formula; symmetry; method; a [Å]; unit-cell edge length c [Å]
Ti6CO2; P-31m; r2SCAN; 5.193; 4.792